DFT results

Task: estimate the DFT (r2SCAN) result for Al5P3As2 in Imm2, no. 44.
Answer: mass per unit volume 2.924 g/cm³, mean NN distance 2.387 angstrom, unit-cell edge length a 3.931 angstrom, b-axis length 19.66 angstrom, c-axis length 5.552 angstrom and average Al-site bond length (4 nearest neighbors) 2.407 angstrom

Q: What does hybrid DFT (HSE06) give for Hg2Cd4SeTe5 in P3m1, no. 156?
A: The V/N is 34.3 Å3/atom.

Task: estimate the r2SCAN+D3(BJ) result for ε-indium(II) selenide (ε_[11-20] = +1.5%, uniaxial).
Answer: V/N 29.7 Å3/atom

Task: estimate the r2SCAN+D3(BJ) result for ZnSnF6 (zinc hexafluorostannate) in P312, no. 149.
Answer: calculated minimum direct band gap 4.892 eV

Q: What does hybrid DFT (HSE06) give for Cu2InGaSe3S in P1, no. 1?
A: The ΔE_f is -0.63 eV/atom.

Q: What does DFT (PBEsol) give for SrHg2Sn2 in I4/mmm, no. 139?
A: The density of states N(E) averaged over approximately E_F ± 0.2 eV is 0.285 states/eV per atom.

Task: estimate the DFT (PBEsol) result for Rb2K2AuICl2 in P2/m, no. 10.
Answer: incompressibility 14 GPa

Task: estimate the MACE-MPA-0 (machine-learned potential) result for PdAu2Cu9 in P-3m1, no. 164.
Answer: polycrystalline shear modulus in the Voigt-Reuss-Hill approximation 49.85 GPa, aggregate Young's modulus Y (VRH) 133.4 GPa, elastic stiffness coefficient c11 220.8 GPa, elastic stiffness coefficient c12 103.7 GPa, elastic stiffness coefficient c13 88.59 GPa and elastic stiffness coefficient c33 235.5 GPa

Q: What does GFN1-xTB (tight binding) give for Sn2Si2Ge in R3m?
A: The E_mix (ref. Sn2Si3 and Sn2Ge3, both R3m) is -79.13 meV per atom.

Task: estimate the DFT (r2SCAN) result for Hf2GeAs3 in P-4m2, no. 115 (remark: doubtful).
Answer: intrinsic resistivity at 300 K 35.8 micro-ohm cm

Q: What does MACE-MPA-0 (machine-learned potential) give for HfRuFe4 in F-43m, no. 216?
A: The longitudinal wave speed c_L in a polycrystal is 5.100 km/s, the transverse sound velocity v_t of the polycrystalline aggregate is 2.732 km/s and the Debye characteristic temperature from elastic data is 382.0 K.

Q: What does AM05 give for ScMnNi4 in F-43m, no. 216?
A: The density of states N(E) averaged over approximately E_F ± 0.2 eV is 0.873 states/eV per atom, the spin polarization near E_F is -46.13 % and the maximum spin magnetic moment on a single atom is 3.718 μ_B.

Q: What does DFT (r2SCAN) give for PbLaO2F in P21/m, no. 11?
A: The min. optical phonon freq. at Γ (imag. as negative) is 58.77 1/cm, the average ε_∞ is 3.880 and the directionally averaged long-wavelength refractive index is 1.970.

Q: What does DFT (PBEsol) give for Ge2Sn5Si in Cmm2, no. 35 (-1.5% (001) biaxial strain)?
A: The min. optical phonon freq. at Γ (imag. as negative) is 38.79 1/cm.

Task: estimate the hybrid DFT (HSE06) result for Sc2Ga3AlN6 in Cmmm, no. 65.
Answer: calculated bandgap 1.75 eV

Task: estimate the PBEsol+D3 result for K5PS in P4/mmm, no. 123 (remark: doubtful).
Answer: reciprocal of the direction-averaged inverse hole effective mass 0.627 m_0